Calculated properties

crystal & space group & method & mean atomic volume [Å³/atom] \\
\hline
indium monoselenide & No. 140 & PBEsol & 26.5 \\